First-principles data

With r2SCAN+rVV10//rev-vdW-DF2, we obtain for the reaction Si3H8* + Br* → SiH3SiH2SiH2* + HBr* on Si-terminated HfSi(210) (axes b < c < a) (remark: the same calculation in rev-vdW-DF2 missed its lab check; an adsorbate has partly split; close to its periodic image, so may depend on the cell's size; a much lower path may exist; the path's real top is probably higher; only an estimate, as no saddle converged) an E_a relative to separately adsorbed reactants of 2.86 eV. Calculations on the AlH₂[CH3C(NCH3)2] adsorbate on the (0001) facet of Co (Me-amd: N,N'-dimethylacetamidinate) with RPBE//rev-vdW-DF2 (remark: the same calculation in rev-vdW-DF2 missed its lab check) yield an adsorption energy, with more negative values meaning stronger binding of -0.49 eV and a reaction energy to form it from solid aluminum and gaseous CH₄, NH₃ and H₂ of 4.49 eV. Calculations on Sr on Hf's site in HfO2 in Pca21 (net spin 1 μB at charge +1 and 0 μB at charge 0) with r2SCAN meta-GGA (remark: the same atoms are lower as another defect) yield a ΔQ (+1/0) of 2.97 amu^½ Å and a maximum atomic displacement between charge states +1 and 0 of 0.25 Å. With ωB97M-V/SMD//B3LYP-D4, we obtain for the aqueous cleavage of the Si-Si bond of SiH(OSiH3)(SiH3)-SiH3 (a cluster model of silicon's native oxide) by water (helped by NH3) (microsolvated by 3 extra waters, 1 mol/L etchant, associative route) (remark: this method missed its lab check) a ΔE_el(separated reactants → reactant complex) of -27.4 kJ mol⁻¹, an E_el(TS1) − E_el(separated reactants) for Si–O bond formation with H transfer of -10.1 kJ mol⁻¹, an electronic energy of formation of the first intermediate (adduct) from the isolated reactants of -29.2 kJ mol⁻¹, an E_elec of the Si–Si cleavage transition state TS2 relative to the sum of the isolated reactant energies of -18.1 kJ mol⁻¹, an electronic energy change from the isolated reactants to the second intermediate (bond cleaved, center bearing a new group) of -27.8 kJ mol⁻¹ and a relative electronic energy of TS3 (H transfer, separated reactants set to zero) of -16.5 kJ mol⁻¹.